Simulation summary

HISS gives the (010) surface of alpha-Rb2Te [Pnma] (8.2 Å film) a calculated smallest direct gap of 2.219 eV.
PET-OMat-S (machine-learned potential) predicts that a bismuth-for-arsenic substitution in BaRh2GaAs [I4mm, no. 107] (1 in 5) has a substitution energy of 1.29 eV.
PBEsol gives a neutral copper antisite on the platinum site (site 3 of 4) in Pt9CuSn2 [P4/mmm, no. 123] (24-atom cell) a density of states within about 0.4 eV of the Fermi level of 0.688 states/eV per atom.
HSE06 predicts that a BaSiTe3(001) slab [P-1, no. 2] (7.9 Å film) has a calculated band gap of 1.96 eV.
r2SCAN+SOC gives TaPd [P4/nmm, no. 129] a density of states within about 0.4 eV of the Fermi level of 0.563 states/eV per atom.
HSE06 predicts that hcp silver [P63/mmc, no. 194] has a calculated band gap of 0.00 eV. Experiment gives Ag (phase not stated) a band gap of 0 eV (a metal, no gap).
WC gives the neutral sodium vacancy (site 2 of 2) in Na4AgI5 [R-3m, no. 166] (30-atom cell, from the pure elements) (remark: doubtful: it includes the strain energy of another functional's geometry) a defect formation energy of 3.22 eV.
PBEsol predicts that Rh2AgAu3Zn6 [I4mm, no. 107] has an energy of formation of -0.28 eV/atom.
r²SCAN predicts that the neutral lithium interstitial in GeS2O8 [C2/m, no. 12] (33-atom cell) has a calculated widest gap near the Fermi level of 2.433 eV and a calculated gap between filled and empty levels of 0.661 eV.
r²SCAN gives Pb4Sn4S4Te3Se [Cm, no. 8] a lattice constant a of 28.11 Å, a lattice constant b of 4.333 Å, a lattice constant c of 7.761 Å and a β of the conventional cell of 94.36 °.
GLLB-SC gives MgZn5Se4Te2 [P31m, no. 157] a hole mass (harmonic mean over directions) of 0.319 m_e.
EAM (force field) predicts that Ag5Cu3 [R-3m, no. 166] has a shear modulus (Hill average) of 37.84 GPa, a Young's modulus (Hill average) of 102.5 GPa, an elastic constant C11 of 181.4 GPa, an elastic constant C12 of 91.15 GPa, an elastic constant C13 of 80.67 GPa and an elastic constant C33 of 193.4 GPa.
MACE-MPA-0+D3(BJ) (machine-learned potential) gives BaSrLaTaO6 [Cm, no. 8] (remark: doubtful: the cell and its end members may not have kept one structure) an energy of mixing from Ba2LaTaO6 and Sr2LaTaO6 in the C2/m structure of 6.386 meV/atom.
r2SCAN+rVV10 gives the (11-20) surface of Rb2LiCoCl6 [P-3m1] (6.8 Å film) an electron affinity of 4.53 eV.
r²SCAN predicts that the (010) surface of P4N6O [Pnnm] (6.9 Å film) has an electron affinity of 4.12 eV.
SevenNet-0 (machine-learned potential) gives Mg2Zn2SnSiO8 [C2/m, no. 12] an energy of formation of -2.07 eV/atom.
PBEsol gives Ti10Ge3Si3 [Amm2] a density of states within about 0.4 eV of the Fermi level of 0.715 states/eV per atom.
PBEsol predicts that a neutral titanium antisite on the hafnium site (site 1 of 4) in Hf7TiC8 [C2/m, no. 12] (32-atom cell) has a density of states within about 0.4 eV of the Fermi level of 0.154 states/eV per atom.
r²SCAN gives a lead-for-indium substitution in TaRu2In [P4/mmm, no. 123] (1 in 8) a lattice constant a of 3.192 Å, a lattice constant c of 6.351 Å, a mean distance from the doped site to its 14 nearest neighbours of 2.993 Å and a change in volume per atom of 0.598 %.
PBEsol+DMFT gives Co7Ge3Si [P3m1, no. 156] a largest lasting moment of a d shell in the paramagnet of 0.643 μB and a largest instantaneous moment of a d shell of 1.541 μB.
HSE06 gives LaY11Ta4O28 [C2/m, no. 12] a calculated widest gap near the Fermi level of 5.241 eV and a calculated gap between filled and empty levels of 5.241 eV.
HSE06 gives Se substituting for S (5-fold site) in CsPS3 [Immm] (1 in 18) a calculated widest gap near the Fermi level of 2.963 eV and a calculated gap between filled and empty levels of 2.963 eV.
r2SCAN+rVV10 predicts that a neutral Y vacancy in Y12Ni6Sn [Im-3] (38-atom cell) has a density of states within about 0.4 eV of the Fermi level of 0.804 states/eV per atom.
r2SCAN+rVV10 predicts that MgCu4Bi [F-43m] has an energy of formation of 0.01 eV/atom.